First-principles data

1. SbAuF6 [R-3]: DFT (r2SCAN) (remark: doubtful: it includes the strain energy of another functional's geometry) formation energy -2.0 eV/atom
2. Nb2WAl12 [Cm, no. 8]: PET-OMat-S (machine-learned potential) formation energy -0.2 eV/atom